Task: estimate the ωB97X-D3(BJ) result for gaseous FeF2(CO)4⁺ (sextet, cation of: tetracarbonyldifluoroiron) (remark: a ground state's spin is unsure).
Answer: r(Fe-F) (center to ligand) 1.756 angstrom, shortest centre–ligand Fe–C bond distance 2.329 angstrom, longest Fe–C distance from the central atom to a ligand 2.440 angstrom, minimum C-Fe-C angle 82 degrees, θ_max(C–Fe–C) 174 degrees and smallest C–Fe–F bond angle 82 degrees

Q: What does PBE0-D3(BJ) give for gaseous FeF (remark: a ground state's spin is unsure)?
A: The Fe-F bond length (central atom to ligand) is 1.777 angstrom, the IAO atomic charge at the Fe centre is 0.77 e and the Bader charge of the central Fe atom is 0.74 e.